With transition-state theory on optB88-vdW//r²SCAN+rVV10, we obtain for butylphosphonic acid adsorbed on clean W(110) (1.13 nm² surface unit cell) (remark: not checked against measurements) an Arrhenius E_des for intact molecular desorption at 250 °C of 1.80 eV, a 150 °C rate constant for desorption as the intact molecule, as log10(k/s⁻¹) of -2.0, a 250 °C rate constant for desorption as the intact molecule, as log10(k/s⁻¹) of 2.1, a 350 °C rate constant for desorption as the intact molecule, as log10(k/s⁻¹) of 4.9 and a 450 °C rate constant for desorption as the intact molecule, as log10(k/s⁻¹) of 6.9.

Calculations on MoCl5 adsorbed on a full inhibitor layer of phenylphosphonic acid (bound by PhPO3H2 + OH* → PC6H6O3* + H2O; 3.4 per nm²), less one molecule per cell, on a-SiO2 slab with 4.1 surface OH per nm² (1.45 nm² surface unit cell) with transition-state theory on HSE06-D3(BJ)//r²SCAN+rVV10 (remark: not checked against measurements; one patch of a glass that a learned potential made; the slab has a lower form; with estimated vibrations) yield an Arrhenius E_des for intact molecular desorption at 400 °C of 1.91 eV, a 250 °C rate constant for desorption as the intact molecule, as log10(k/s⁻¹) of -0.8, a 400 °C rate constant for desorption as the intact molecule, as log10(k/s⁻¹) of 3.3 and a 550 °C rate constant for desorption as the intact molecule, as log10(k/s⁻¹) of 5.9.

Calculations on tricarbonyl(trimethylenemethane)ruthenium adsorbed on bare Ru(0001) (1.01 nm² cell) with transition-state theory on r²SCAN+rVV10 (remark: the adsorbed molecule has a nearly broken bond) yield an Arrhenius E_des for intact molecular desorption at 250 °C of 4.29 eV, a log10(A_des / s⁻¹) for molecular desorption at 250 °C of 18.9, a 150 °C rate constant for desorption as the intact molecule, as log10(k/s⁻¹) of -32.3, a 250 °C rate constant for desorption as the intact molecule, as log10(k/s⁻¹) of -22.5, a 350 °C rate constant for desorption as the intact molecule, as log10(k/s⁻¹) of -15.8 and a 450 °C rate constant for desorption as the intact molecule, as log10(k/s⁻¹) of -11.1.

With transition-state theory on r²SCAN+rVV10, we obtain for H2O adsorbed on a full inhibitor layer of bis(dimethylamino)dimethylsilane (bound by SiMe2(NMe2)2 + H* → SiC4H12N* + C2H7N; 1.7 per nm²) on a-HfO2 slab with 6.7 surface OH per nm² (1.19 nm² surface unit cell) (remark: this method missed its lab check on layers' densities and losses; one patch of a glass that a learned potential made) an Arrhenius E_des for intact molecular desorption at 250 °C of 0.52 eV, a log10(A_des / s⁻¹) for molecular desorption at 250 °C of 15.7, a 150 °C rate constant for desorption as the intact molecule, as log10(k/s⁻¹) of 9.4, a 250 °C rate constant for desorption as the intact molecule, as log10(k/s⁻¹) of 10.6, a 350 °C rate constant for desorption as the intact molecule, as log10(k/s⁻¹) of 11.4 and a 450 °C rate constant for desorption as the intact molecule, as log10(k/s⁻¹) of 12.0.

Calculations on MoO2Cl2 adsorbed on a full inhibitor layer of acetic acid (bound by AcOH + OH* → C2H3O2* + H2O; 5.4 per nm²), less one molecule per cell, on a-Al2O3 slab with 7.2 surface OH per nm² (1.11 nm² surface unit cell) with transition-state theory on r²SCAN+rVV10 (remark: not checked against measurements; one patch of a glass that a learned potential made; the reference layer relaxed to a lower form; the slab has a lower form; with estimated vibrations) yield an Arrhenius E_des for intact molecular desorption at 400 °C of 1.17 eV, a log10(A_des / s⁻¹) for molecular desorption at 400 °C of 17.8, a 250 °C rate constant for desorption as the intact molecule, as log10(k/s⁻¹) of 6.6, a 400 °C rate constant for desorption as the intact molecule, as log10(k/s⁻¹) of 9.1 and a 550 °C rate constant for desorption as the intact molecule, as log10(k/s⁻¹) of 10.7.

With transition-state theory on r²SCAN+rVV10, we obtain for PCl3 adsorbed on amorphous Si3N4 with 4.3 NH2 and 4.3 NH per nm² (1.16 nm² cell) (remark: not checked against measurements; one patch of a glass that a learned potential made; the adsorbed molecule has a nearly broken bond; the slab has a lower form) an Arrhenius E_des for intact molecular desorption at 250 °C of 0.78 eV, a log10(A_des / s⁻¹) for molecular desorption at 250 °C of 16.9, a 150 °C rate constant for desorption as the intact molecule, as log10(k/s⁻¹) of 7.6, a 250 °C rate constant for desorption as the intact molecule, as log10(k/s⁻¹) of 9.4, a 350 °C rate constant for desorption as the intact molecule, as log10(k/s⁻¹) of 10.6 and a 450 °C rate constant for desorption as the intact molecule, as log10(k/s⁻¹) of 11.4.

Calculations on MoO2Cl2 adsorbed on a full inhibitor layer of CF3COOH (bound by CF3COOH → C2O2F3* + ½ H2; 5.6 per nm²), less one molecule per cell, on clean TiN(100) surface (1.78 nm² surface unit cell) with transition-state theory on r²SCAN+rVV10 (remark: not checked against measurements; with estimated vibrations) yield an Arrhenius E_des for intact molecular desorption at 400 °C of 2.03 eV, a log10(A_des / s⁻¹) for molecular desorption at 400 °C of 19.1, a 250 °C rate constant for desorption as the intact molecule, as log10(k/s⁻¹) of -0.4, a 400 °C rate constant for desorption as the intact molecule, as log10(k/s⁻¹) of 3.9 and a 550 °C rate constant for desorption as the intact molecule, as log10(k/s⁻¹) of 6.7.